Computed values

KMnO2 [Pmma]; r2SCAN+U+rVV10; density 4.06 g/cm³
Ag2BiNbO6 [R3]; r2SCAN meta-GGA; density 7.22 g/cm³; energy above competing phases 118 meV/atom; cohesive energy 4.48 eV/atom
Tl3AsI6 [Fm-3m]; r2SCAN+rVV10; density 5.68 g/cm³; energy above competing phases 128 meV/atom; cohesive energy 2.27 eV/atom
Pd2Sb [Pnma]; r2SCAN meta-GGA; density 10.69 g/cm³; energy above competing phases 57 meV/atom; cohesive energy 3.97 eV/atom; states at Fermi level 0.39 per eV per atom; vs experiment: Pd2Sb (naldrettite, Cmc21): density 10.694 g/cm³ (calculated from X-ray cell)
Cu2Al2Si [P-3m1]; r2SCAN meta-GGA; density 4.81 g/cm³; cohesive energy 3.91 eV/atom; states at Fermi level 0.297 per eV per atom
Mn3NiN [P4/nmm]; r2SCAN+rVV10; density 6.96 g/cm³; cohesive energy 4.41 eV/atom; states at Fermi level 0.34 per eV per atom
Mn2Rh3As [Immm]; r2SCAN meta-GGA; density 9.82 g/cm³; cohesive energy 4.75 eV/atom; states at Fermi level 0.257 per eV per atom
Sr2MnTiO6 [Fm-3m]; r2SCAN+U; density 5.44 g/cm³
Zr6FeNi2 [I4/mcm]; DFT (PBE); density 7.20 g/cm³; energy above competing phases 11 meV/atom; cohesive energy 6.00 eV/atom; states at Fermi level 1.30 per eV per atom
CoCr(BO3)2 [R-3]; r2SCAN+U; density 4.58 g/cm³
Nd2O2S [P-3m1]; r2SCAN meta-GGA; density 6.27 g/cm³; energy above competing phases -128 meV/atom; vs experiment: density 6.22 g/cm³
Rb2MnICl3 [I4mm]; r2SCAN+U+rVV10; density 3.45 g/cm³; energy above competing phases 5 meV/atom
Mn5Au3Ga [C2]; r2SCAN meta-GGA; density 10.94 g/cm³; cohesive energy 3.54 eV/atom; states at Fermi level 0.223 per eV per atom
TlCoCl3 [P63/mmc]; r2SCAN+rVV10; density 5.22 g/cm³; energy above competing phases -7 meV/atom; cohesive energy 3.40 eV/atom
beta-Cu2P2O7; DFT (PBE); density 3.85 g/cm³; energy above competing phases -6 meV/atom; cohesive energy 4.83 eV/atom; vs experiment: Cu2P2O7 (C2/c): density 4.15 g/cm³
Na2FeCuAs2 [Ibam]; r2SCAN meta-GGA; density 4.65 g/cm³; energy above competing phases -36 meV/atom; cohesive energy 3.16 eV/atom; states at Fermi level 0.03 per eV per atom
TiO [Pm-3m]; DFT (PBE); density 4.69 g/cm³; energy above competing phases 112 meV/atom; cohesive energy 6.65 eV/atom; states at Fermi level 0.98 per eV per atom; vs experiment: TiO (phase not stated): density 4.9 g/cm³, cohesive energy 1238.8 kJ/mol (standard enthalpy of atomisation at 298 K)
RbFe2Se3 [Cmcm]; r2SCAN meta-GGA; density 4.43 g/cm³; energy above competing phases -35 meV/atom; cohesive energy 3.75 eV/atom
Na2Mn3Cl8 [R-3m]; r2SCAN meta-GGA; density 2.63 g/cm³; cohesive energy 3.48 eV/atom
Zr3Nb2Bi3 [P63/mcm]; r2SCAN meta-GGA; density 9.97 g/cm³; cohesive energy 4.74 eV/atom; states at Fermi level 0.754 per eV per atom
ThSe2 [Pnma]; rev-vdW-DF2; density 8.50 g/cm³; energy above competing phases -70 meV/atom; vs experiment: density 8.5 g/cm³ (orthorhombic, 298 K)
Cs2NiPdF6 [Fm-3m]; r2SCAN+U; density 5.79 g/cm³; energy above competing phases 25 meV/atom
Sc2IrO6 [P42/mnm]; r2SCAN meta-GGA; density 5.98 g/cm³; energy above competing phases 47 meV/atom; cohesive energy 6.00 eV/atom
Na5Cr3O8 [C2]; r2SCAN+U; density 4.00 g/cm³; energy above competing phases 97 meV/atom
KLuP2S6 [Fdd2]; r2SCAN meta-GGA; density 2.63 g/cm³; energy above competing phases 18 meV/atom; cohesive energy 4.04 eV/atom
CsSbClF3 [I-42m]; r2SCAN+rVV10; density 4.22 g/cm³; energy above competing phases 0 meV/atom; cohesive energy 3.76 eV/atom; vs experiment: density 3.98 g/cm³ (single crystal)
La2Pd7Au3 [R3m], spin-restricted; r2SCAN+rVV10; density 12.23 g/cm³; cohesive energy 4.89 eV/atom; states at Fermi level 0.514 per eV per atom
ordered In0.5Al0.5F2 [P-421m]; r2SCAN+rVV10; density 4.49 g/cm³; cohesive energy 4.85 eV/atom
Co(OH)2 [C2/m]; r2SCAN+U+rVV10; density 3.91 g/cm³; energy above competing phases -14 meV/atom; vs experiment: Co(OH)2 (β, C6 type, P-3m1): density 3.81 g/cm³
Pb2GaTaO6 [R3]; DFT (PBE); density 9.71 g/cm³; energy above competing phases 48 meV/atom; cohesive energy 5.43 eV/atom
Rb2O [Fd-3m]; r2SCAN+rVV10; density 3.24 g/cm³; cohesive energy 2.54 eV/atom; vs experiment: Rb2O (Fm-3m): density 4 g/cm³, cohesive energy 179.8 kcal/mol, or 2.599 eV per atom (experimental atomization energy per formula unit)
(C4H4N2)(C2Cl2) [P-1]; r2SCAN+D4; density 1.57 g/cm³; energy above competing phases 528 meV/atom